GGA-PBEsol predicts that a neutral missing Co atom (v_Co) in CoAl3 in P-3m1, #164 (cell size N_atoms = 36) has a density of states within about 0.4 eV of the Fermi energy of 0.604 states/eV per atom, a degree of spin polarisation around E_F of -12.81 %, a total spin magnetic moment of the cell of 2.939 μ_B and a maximum atom-resolved spin moment of 0.598 μ_B.